Simulation summary

RPBE on rescaled rev-vdW-DF2 geometries run on subsurface O interstitial in Al₃Sc(111) (Al/Sc termination), 10.3 O/nm² adlayer (9 per cell), weakest-bound atom placed in its most stable position at most 2.15 Å beneath the surface, all others adsorbed (remark: the same calculation in rev-vdW-DF2 missed its lab check on pure metals; the layer reconstructs the surface, and other reconstructions may be lower) finished: energy referenced to oxygen adsorbed on the surface = -0.31 eV
rev-vdW-DF2 run on interstitial O in the subsurface of Si-terminated C54-TiSi₂(111), axes a < b < c, the most weakly bound atom of an adsorbed layer of 4.4 O atoms/nm² (3 per cell), with the others left on the surface, most stable site up to 2.15 Å deep (remark: this method missed its lab check on pure metals; the clean surface is partly reconstructed; metastable, as a structure with a displaced host atom lies lower) finished: energy referenced to oxygen adsorbed on the surface = 1.30 eV
BEEF-vdW on rescaled rev-vdW-DF2 geometries run on subsurface interstitial O under the Cu(111) surface, the most weakly bound atom of an adsorbed layer of 15.8 O atoms/nm² (8 per cell), with the others left on the surface, most stable site 2.15 to 4.3 Å deep (remark: the same calculation in rev-vdW-DF2 missed its lab check on pure metals; metastable, as a structure with a displaced host atom lies over 1 eV lower; reference state: magnetic, but relaxed without spin; reference state: metastable, as a structure with a displaced host atom lies over 1 eV lower) finished: energy referenced to oxygen adsorbed on the surface = -1.76 eV
rev-vdW-DF2 run on subsurface interstitial O under the Ir(111) surface, the most weakly bound atom of an adsorbed layer of 5.2 O atoms/nm² (3 per cell), with the others left on the surface, most stable site 2.15 to 4.3 Å deep (remark: this method missed its lab check on pure metals) finished: energy referenced to oxygen adsorbed on the surface = 3.79 eV
BEEF-vdW on rescaled rev-vdW-DF2 geometries run on subsurface O interstitial in Ru(0001), 5.2 O/nm² adlayer (3 per cell), weakest-bound atom placed in its most stable position 2.15 to 4.3 Å beneath the surface, all others adsorbed (remark: the same calculation in rev-vdW-DF2 missed its lab check on pure metals) finished: energy referenced to oxygen adsorbed on the surface = 3.71 eV
r²SCAN+rVV10 on rescaled rev-vdW-DF2 geometries run on interstitial oxygen just below the silicon-terminated (101̄2) surface of TaSi₂, 4.9 O/nm² adlayer (5 per cell), weakest-bound atom placed in its most stable position 2.15 to 4.3 Å beneath the surface, all others adsorbed (remark: the same calculation in rev-vdW-DF2 missed its lab check on pure metals) finished: energy referenced to oxygen adsorbed on the surface = 3.14 eV
rev-vdW-DF2 run on subsurface interstitial O under the Si-terminated tetragonal MoSi2(112) surface, the most weakly bound atom of an adsorbed layer of 4.8 O atoms/nm² (4 per cell), with the others left on the surface, most stable site up to 2.15 Å deep (remark: this method missed its lab check on pure metals) finished: energy referenced to oxygen adsorbed on the surface = 2.18 eV
r²SCAN+rVV10 on rescaled rev-vdW-DF2 geometries run on subsurface interstitial O under the Si-terminated Mo3Si(110) surface, the most weakly bound atom of an adsorbed layer of 4.4 O atoms/nm² (3 per cell), with the others left on the surface, most stable site up to 2.15 Å deep (remark: the same calculation in rev-vdW-DF2 missed its lab check on pure metals; a host atom moved far off its site) finished: energy referenced to oxygen adsorbed on the surface = 1.83 eV
rev-vdW-DF2 run on oxygen interstitial in the subsurface region of tetragonal WSi₂(112) (Si-terminated), 4.8 O/nm² adlayer (4 per cell), weakest-bound atom placed in its most stable position 2.15 to 4.3 Å beneath the surface, all others adsorbed (remark: this method missed its lab check on pure metals) finished: energy referenced to oxygen adsorbed on the surface = 4.05 eV
RPBE on rescaled rev-vdW-DF2 geometries run on subsurface O interstitial in NiSi(111) (Ni/Si termination), axes b < a < c, the most weakly bound atom of an adsorbed layer of 5.2 O atoms/nm² (4 per cell), with the others left on the surface, most stable site up to 2.15 Å deep (remark: the same calculation in rev-vdW-DF2 missed its lab check on pure metals; the layer reconstructs the surface, and other reconstructions may be lower) finished: energy referenced to oxygen adsorbed on the surface = 1.78 eV
rev-vdW-DF2 run on atomic oxygen incorporated interstitially just below the Al-terminated (001) facet of θ-CuAl₂, 5.5 O/nm² adlayer (4 per cell), weakest-bound atom placed in its most stable position at most 2.15 Å beneath the surface, all others adsorbed (remark: this method missed its lab check on pure metals) finished: energy referenced to oxygen adsorbed on the surface = 0.81 eV
RPBE on rescaled rev-vdW-DF2 geometries run on subsurface O interstitial in Rh(100), 10.4 O/nm² adlayer (6 per cell), weakest-bound atom placed in its most stable position at most 2.15 Å beneath the surface, all others adsorbed (remark: the same calculation in rev-vdW-DF2 missed its lab check on pure metals; the layer reconstructs the surface, and other reconstructions may be lower) finished: energy referenced to oxygen adsorbed on the surface = 0.87 eV
r²SCAN+rVV10 on rescaled rev-vdW-DF2 geometries run on subsurface O interstitial in RhAl(110) (Al/Rh termination), 5.3 O/nm² adlayer (4 per cell), weakest-bound atom placed in its most stable position at most 2.15 Å beneath the surface, all others adsorbed (remark: the same calculation in rev-vdW-DF2 missed its lab check on pure metals) finished: energy referenced to oxygen adsorbed on the surface = 2.28 eV
r²SCAN+rVV10 on rescaled rev-vdW-DF2 geometries run on interstitial oxygen just below the silicon-terminated (111) surface of CoSi₂, 4.0 O/nm² adlayer (2 per cell), weakest-bound atom placed in its most stable position 2.58 to 5.16 Å beneath the surface, all others adsorbed (remark: the same calculation in rev-vdW-DF2 missed its lab check on pure metals; the thin clean slab is slightly more stable with its upper planes slid; a whole plane shifted sideways, so it may depend on the slab's size) finished: energy referenced to oxygen adsorbed on the surface = 1.56 eV
rev-vdW-DF2 run on subsurface interstitial O under the Ru/Si-terminated CsCl-type RuSi(110) surface, 5.5 O/nm² adlayer (4 per cell), weakest-bound atom placed in its most stable position 2.15 to 4.3 Å beneath the surface, all others adsorbed (remark: this method missed its lab check on pure metals; the layer reconstructs the surface, and other reconstructions may be lower) finished: energy referenced to oxygen adsorbed on the surface = 3.30 eV
BEEF-vdW on rescaled rev-vdW-DF2 geometries run on subsurface interstitial O under the Ni-terminated δ-Ni2Si(100) surface, axes b < a < c, the most weakly bound atom of an adsorbed layer of 5.7 O atoms/nm² (3 per cell), with the others left on the surface, most stable site 2.15 to 4.3 Å deep (remark: the same calculation in rev-vdW-DF2 missed its lab check on pure metals; reference state: metastable, as a structure with a displaced host atom lies lower) finished: energy referenced to oxygen adsorbed on the surface = 2.39 eV
RPBE on rescaled rev-vdW-DF2 geometries run on subsurface interstitial O under the Al-terminated γ-TiAl(110) surface, indices of the four-atom cell, the most weakly bound atom of an adsorbed layer of 4.4 O atoms/nm² (3 per cell), with the others left on the surface, most stable site up to 2.15 Å deep (remark: the same calculation in rev-vdW-DF2 missed its lab check on pure metals) finished: energy referenced to oxygen adsorbed on the surface = 0.77 eV
rev-vdW-DF2 run on interstitial oxygen just below the aluminum-terminated (110) surface of Al₃Ti, 5.7 O/nm² adlayer (4 per cell), weakest-bound atom placed in its most stable position at most 2.15 Å beneath the surface, all others adsorbed (remark: this method missed its lab check on pure metals; reference state: metastable, as a structure with another adatom moved lies lower) finished: energy referenced to oxygen adsorbed on the surface = 0.37 eV